hybrid DFT (HSE06) gives W at an interstitial site in m-hafnia (remark: a lower state may be missing; spin-orbit coupling matters here, and is left out; less sure for a partly filled d or f shell; a charge may not be stable; the host's gap may be too narrow; this method missed its lab check) an ε(0/-) − Ev of 5.08 eV, an Ec − ε(0/-) of 0.64 eV, an ε(-/2-) − Ev of 5.14 eV and an Ec − ε(-/2-) of 0.59 eV.
RPBE//r²SCAN+rVV10 gives the etch step (*O)Si(OH)3 + H2O(g) → *OH + Si(OH)4(g) (H2O breaking the last Si-O back bond; once the site has reacted with 2 H2O) on low quartz SiO₂(101̄0) with 7.6 vicinal silanols per square nanometre (1.31 nm² supercell) (remark: not checked against measurements) a ΔE_ads prior to reaction (< 0 when bound) of -0.36 eV, an energy of reaction for infinitely separated reactants and products of -0.10 eV, a ΔE (separated reactants → adsorbed products) of -0.12 eV and an E_des of the gaseous product of 0.02 eV.